Computed values

Q: What does DFT (r2SCAN) give for Co3Ga2Pr (P6/mmm)?
A: The Pr 5d projected DOS at the Fermi level (states/eV per Pr atom) is 0.39, the Co 3d projected DOS at the Fermi level (states/eV per Co atom) is 0.84, the Ga 4s projected DOS at the Fermi level (states/eV per Ga atom) is 0.021 and the Ga 4p projected DOS at the Fermi level (states/eV per Ga atom) is 0.28.

Q: What does DFT (r2SCAN) give for CuNbNi (Imm2)?
A: The Nb 4d projected DOS at the Fermi level (states/eV per Nb atom) is 0.75, the Ni 3d projected DOS at the Fermi level (states/eV per Ni atom) is 0.53 and the Cu 3d projected DOS at the Fermi level (states/eV per Cu atom) is 0.091.

Task: estimate the DFT (r2SCAN) result for Mg6Ni6Y (Immm).
Answer: Y 4d projected DOS at the Fermi level (states/eV per Y atom) 0.78 and Ni 3d projected DOS at the Fermi level (states/eV per Ni atom) 0.49

Q: What does DFT (r2SCAN) give for Ag2GaSnS4 (I-4)?
A: The Ag 4d projected DOS at the Fermi level (states/eV per Ag atom) is 0.039, the Ga 4s projected DOS at the Fermi level (states/eV per Ga atom) is 0.013, the Ga 4p projected DOS at the Fermi level (states/eV per Ga atom) is 0.049, the Sn 5s projected DOS at the Fermi level (states/eV per Sn atom) is 0.52, the Sn 5p projected DOS at the Fermi level (states/eV per Sn atom) is 0.005 and the S 3p projected DOS at the Fermi level (states/eV per S atom) is 0.28.

Q: What does DFT (r2SCAN) give for CaMgZn (P-62m)?
A: The Ca 3d projected DOS at the Fermi level (states/eV per Ca atom) is 0.91 and the Zn 3d projected DOS at the Fermi level (states/eV per Zn atom) is 0.005.

Q: What does DFT (r2SCAN) give for ScSe8Ti4 (C2)?
A: The Sc 3d projected DOS at the Fermi level (states/eV per Sc atom) is 0.040, the Ti 3d projected DOS at the Fermi level (states/eV per Ti atom) is 0.20 and the Se 4p projected DOS at the Fermi level (states/eV per Se atom) is 0.018.

Task: estimate the DFT (r2SCAN) result for C4Er4Ni13 (Cmmm).
Answer: Er 5d projected DOS at the Fermi level (states/eV per Er atom) 0.25, Ni 3d projected DOS at the Fermi level (states/eV per Ni atom) 0.51 and C 2p projected DOS at the Fermi level (states/eV per C atom) 0.23

Task: estimate the DFT (r2SCAN) result for CGaMoV (P-6m2).
Answer: V 3d projected DOS at the Fermi level (states/eV per V atom) 0.85, Mo 4d projected DOS at the Fermi level (states/eV per Mo atom) 0.71, Ga 4s projected DOS at the Fermi level (states/eV per Ga atom) 0.046, Ga 4p projected DOS at the Fermi level (states/eV per Ga atom) 0.11 and C 2p projected DOS at the Fermi level (states/eV per C atom) 0.066

Q: What does r2SCAN+rVV10 give for Nd2Te5 (Cmcm)?
A: The Nd 5d projected DOS at the Fermi level (states/eV per Nd atom) is 0.048, the Te 5s projected DOS at the Fermi level (states/eV per Te atom) is 0.013 and the Te 5p projected DOS at the Fermi level (states/eV per Te atom) is 0.19.

Task: estimate the DFT (r2SCAN) result for O4ScSr2 (I4/mmm).
Answer: Sr 4d projected DOS at the Fermi level (states/eV per Sr atom) 0.064, Sc 3d projected DOS at the Fermi level (states/eV per Sc atom) 0.020 and O 2p projected DOS at the Fermi level (states/eV per O atom) 0.97

Q: What does r2SCAN+U give for Co2O5Sr2 (Ima2)?
A: The Sr 4d projected DOS at the Fermi level (states/eV per Sr atom) is 0.024, the Co 3d projected DOS at the Fermi level (states/eV per Co atom) is 0.45 and the O 2p projected DOS at the Fermi level (states/eV per O atom) is 0.36.

Q: What does DFT (r2SCAN) give for Al2GaSrZn (I4mm)?
A: The Sr 4d projected DOS at the Fermi level (states/eV per Sr atom) is 0.32, the Zn 3d projected DOS at the Fermi level (states/eV per Zn atom) is 0.010, the Ga 4s projected DOS at the Fermi level (states/eV per Ga atom) is 0.007, the Ga 4p projected DOS at the Fermi level (states/eV per Ga atom) is 0.19 and the Al 3p projected DOS at the Fermi level (states/eV per Al atom) is 0.21.

Task: estimate the r2SCAN+rVV10 result for In3Te (I4/mmm).
Answer: In 5s projected DOS at the Fermi level (states/eV per In atom) 0.086, In 5p projected DOS at the Fermi level (states/eV per In atom) 0.25, Te 5s projected DOS at the Fermi level (states/eV per Te atom) 0.038 and Te 5p projected DOS at the Fermi level (states/eV per Te atom) 0.19

Task: estimate the DFT (r2SCAN) result for Cu6InZn6 (Immm).
Answer: Cu 3d projected DOS at the Fermi level (states/eV per Cu atom) 0.054, Zn 3d projected DOS at the Fermi level (states/eV per Zn atom) 0.005, In 5s projected DOS at the Fermi level (states/eV per In atom) 0.036 and In 5p projected DOS at the Fermi level (states/eV per In atom) 0.35

Task: estimate the DFT (r2SCAN) result for AgCu4Ge3Sr2 (P-4m2).
Answer: Sr 4d projected DOS at the Fermi level (states/eV per Sr atom) 0.39, Cu 3d projected DOS at the Fermi level (states/eV per Cu atom) 0.13, Ag 4d projected DOS at the Fermi level (states/eV per Ag atom) 0.056, Ge 4s projected DOS at the Fermi level (states/eV per Ge atom) 0.024 and Ge 4p projected DOS at the Fermi level (states/eV per Ge atom) 0.59

Q: What does DFT (r2SCAN) give for Co3Rh3Pt2 (Pmmm)?
A: The Co 3d projected DOS at the Fermi level (states/eV per Co atom) is 0.83, the Rh 4d projected DOS at the Fermi level (states/eV per Rh atom) is 0.95 and the Pt 5d projected DOS at the Fermi level (states/eV per Pt atom) is 0.54.

Q: What does DFT (r2SCAN) give for GaNi2Ti2 (P42/mnm)?
A: The Ti 3d projected DOS at the Fermi level (states/eV per Ti atom) is 0.94, the Ni 3d projected DOS at the Fermi level (states/eV per Ni atom) is 0.34, the Ga 4s projected DOS at the Fermi level (states/eV per Ga atom) is 0.017 and the Ga 4p projected DOS at the Fermi level (states/eV per Ga atom) is 0.32.

Q: What does DFT (r2SCAN) give for PRhSc (Pnma)?
A: The Sc 3d projected DOS at the Fermi level (states/eV per Sc atom) is 0.65, the Rh 4d projected DOS at the Fermi level (states/eV per Rh atom) is 0.79 and the P 3p projected DOS at the Fermi level (states/eV per P atom) is 0.36.

Q: What does DFT (r2SCAN) give for LaPtYZn (Amm2)?
A: The La 5d projected DOS at the Fermi level (states/eV per La atom) is 1.31, the La 4f projected DOS at the Fermi level (states/eV per La atom) is 0.14, the Y 4d projected DOS at the Fermi level (states/eV per Y atom) is 0.98, the Pt 5d projected DOS at the Fermi level (states/eV per Pt atom) is 0.14 and the Zn 3d projected DOS at the Fermi level (states/eV per Zn atom) is 0.013.

Q: What does DFT (r2SCAN) give for Fe2Ni9Zn (P4/mmm)?
A: The Fe 3d projected DOS at the Fermi level (states/eV per Fe atom) is 0.19, the Ni 3d projected DOS at the Fermi level (states/eV per Ni atom) is 0.45 and the Zn 3d projected DOS at the Fermi level (states/eV per Zn atom) is 0.013.

Task: estimate the DFT (r2SCAN) result for In3SbZr12 (Pmmm).
Answer: Zr 4d projected DOS at the Fermi level (states/eV per Zr atom) 1.07, In 5s projected DOS at the Fermi level (states/eV per In atom) 0.034, In 5p projected DOS at the Fermi level (states/eV per In atom) 0.30, Sb 5s projected DOS at the Fermi level (states/eV per Sb atom) 0.032 and Sb 5p projected DOS at the Fermi level (states/eV per Sb atom) 0.25

Q: What does DFT (r2SCAN) give for Ti6CBi (R-3m)?
A: The Ti 3d projected DOS at the Fermi level (states/eV per Ti atom) is 0.58, the C 2p projected DOS at the Fermi level (states/eV per C atom) is 0.038, the Bi 6s projected DOS at the Fermi level (states/eV per Bi atom) is 0.012 and the Bi 6p projected DOS at the Fermi level (states/eV per Bi atom) is 0.048.

Q: What does DFT (r2SCAN) give for Au4MnPd4 (I4/mmm)?
A: The Mn 3d projected DOS at the Fermi level (states/eV per Mn atom) is 0.13, the Pd 4d projected DOS at the Fermi level (states/eV per Pd atom) is 0.34 and the Au 5d projected DOS at the Fermi level (states/eV per Au atom) is 0.095.

Q: What does r2SCAN+rVV10 give for AuIr2La6Te3 (C2/m)?
A: The La 5d projected DOS at the Fermi level (states/eV per La atom) is 0.85, the La 4f projected DOS at the Fermi level (states/eV per La atom) is 0.090, the Ir 5d projected DOS at the Fermi level (states/eV per Ir atom) is 0.11, the Au 5d projected DOS at the Fermi level (states/eV per Au atom) is 0.027, the Te 5s projected DOS at the Fermi level (states/eV per Te atom) is 0.012 and the Te 5p projected DOS at the Fermi level (states/eV per Te atom) is 0.20.

Task: estimate the DFT (r2SCAN) result for Ag2Pt3Sr (P6/mmm).
Answer: Sr 4d projected DOS at the Fermi level (states/eV per Sr atom) 0.097, Pt 5d projected DOS at the Fermi level (states/eV per Pt atom) 0.37 and Ag 4d projected DOS at the Fermi level (states/eV per Ag atom) 0.047

Q: What does DFT (r2SCAN) give for Ba3LaO9Sn2 (P-3m1)?
A: The Ba 5d projected DOS at the Fermi level (states/eV per Ba atom) is 0.035, the La 5d projected DOS at the Fermi level (states/eV per La atom) is 0.006, the La 4f projected DOS at the Fermi level (states/eV per La atom) is 0.024, the Sn 5s projected DOS at the Fermi level (states/eV per Sn atom) is 0.001, the Sn 5p projected DOS at the Fermi level (states/eV per Sn atom) is 0.004 and the O 2p projected DOS at the Fermi level (states/eV per O atom) is 0.80.

Task: estimate the DFT (r2SCAN) result for Ge4Pt5Sr2 (Fmmm).
Answer: Sr 4d projected DOS at the Fermi level (states/eV per Sr atom) 0.34, Pt 5d projected DOS at the Fermi level (states/eV per Pt atom) 0.35, Ge 4s projected DOS at the Fermi level (states/eV per Ge atom) 0.048 and Ge 4p projected DOS at the Fermi level (states/eV per Ge atom) 0.45

Task: estimate the r2SCAN+U result for Ac2CrMnO6 (Cmmm).
Answer: Mn 3d projected DOS at the Fermi level (states/eV per Mn atom) 0.20, Cr 3d projected DOS at the Fermi level (states/eV per Cr atom) 0.022, Ac 6d projected DOS at the Fermi level (states/eV per Ac atom) 0.001, Ac 5f projected DOS at the Fermi level (states/eV per Ac atom) 0.001 and O 2p projected DOS at the Fermi level (states/eV per O atom) 0.028

Q: What does DFT (r2SCAN) give for Ag2AuZn2 (Immm)?
A: The Ag 4d projected DOS at the Fermi level (states/eV per Ag atom) is 0.037, the Au 5d projected DOS at the Fermi level (states/eV per Au atom) is 0.044 and the Zn 3d projected DOS at the Fermi level (states/eV per Zn atom) is 0.005.

Q: What does DFT (r2SCAN) give for IrLa3Pt (C2/m)?
A: The La 5d projected DOS at the Fermi level (states/eV per La atom) is 0.69, the La 4f projected DOS at the Fermi level (states/eV per La atom) is 0.072, the Ir 5d projected DOS at the Fermi level (states/eV per Ir atom) is 0.11 and the Pt 5d projected DOS at the Fermi level (states/eV per Pt atom) is 0.084.

Q: What does DFT (r2SCAN) give for InLaMg2Sn (I4mm)?
A: The La 5d projected DOS at the Fermi level (states/eV per La atom) is 1.46, the La 4f projected DOS at the Fermi level (states/eV per La atom) is 0.16, the In 5s projected DOS at the Fermi level (states/eV per In atom) is 0.13, the In 5p projected DOS at the Fermi level (states/eV per In atom) is 0.51, the Sn 5s projected DOS at the Fermi level (states/eV per Sn atom) is 0.090 and the Sn 5p projected DOS at the Fermi level (states/eV per Sn atom) is 0.32.

Q: What does DFT (r2SCAN) give for In3Y4 (R-3)?
A: The Y 4d projected DOS at the Fermi level (states/eV per Y atom) is 0.98, the In 5s projected DOS at the Fermi level (states/eV per In atom) is 0.024 and the In 5p projected DOS at the Fermi level (states/eV per In atom) is 0.32.